Simulation summary

Q: What does r²SCAN give for Ta2Fe (space group P-3m1)?
A: The product of resistivity and electron mean free path along the least favourable axis is 17.3 ×10⁻¹⁶ Ω m².

Task: estimate the r²SCAN+rVV10 result for CsYCdTe3 (space group Cmcm, no. 63).
Answer: occupied Te 5s band center relative to the valence band maximum -10.46 eV, tellurium 5p occupation number per atom 4.9 and occupied Te 5p band center relative to the valence band maximum -1.79 eV

Q: What does r²SCAN+U give for Sr3Cr2TiO9 (space group C2, no. 5)?
A: The pressure derivative of the band gap is 0.0 meV/GPa, the computed V(dE_g/dV) is -0.01 eV, the computed V(∂Eg^dir/∂V) is -0.07 eV, the logarithmic volume derivative of the magnetic moment is 0.52 and the hydrostatic bulk modulus is 186 GPa.

Q: What does r²SCAN give for K2Cu2PaS4 (space group C2/m, no. 12)?
A: The electric field gradient (EFG) Vzz at potassium nuclei is -1.06 ×10²¹ V/m², the EFG asymmetry parameter η at the K site is 0.13, the K quadrupolar coupling magnitude is 1.55 MHz, the frequency of the uppermost K NQR line is 0.778 MHz, the electric field gradient (EFG) Vzz at copper nuclei is 1.56 ×10²¹ V/m² and the EFG asymmetry parameter η at the Cu site is 0.70.

Task: estimate the r²SCAN result for Ag2Cu2TeO6 (space group C2/m).
Answer: density of states effective mass for electrons 6.8 m_e, CB effective density of states at 300 K 4.4e+20 per cm³, energy of the next same-spin conduction band above the lowest conduction band 0.10 eV, effective mass of holes 2.0 m_e, density of states effective mass of holes 2.3 m_e and valence-band effective DOS at 300 K 8.8e+19 per cm³

Task: estimate the r²SCAN+U result for Sr3Fe2RuO9 (space group P-3m1, no. 164).
Answer: real part ε1 of the complex permittivity for 633 nm light 8.1 and imaginary part of the dielectric constant at a wavelength of 633 nm 2.0

Task: estimate the r²SCAN+rVV10 result for Rb2AgYCl6 (space group P2_1/c, no. 14).
Answer: electric field gradient (EFG) Vzz at rubidium nuclei 1.56 ×10²¹ V/m², EFG asymmetry parameter η at the Rb site 0.63, Rb quadrupolar coupling magnitude 5.03 MHz, frequency of the uppermost Rb NQR line 2.68 MHz, electric field gradient (EFG) Vzz at silver nuclei -0.69 ×10²¹ V/m² and EFG asymmetry parameter η at the Ag site 0.31

Q: What does r²SCAN give for ScMg2Ir2 (space group Cmmm, no. 65)?
A: The DOS at the Fermi level is 0.29 per eV per atom.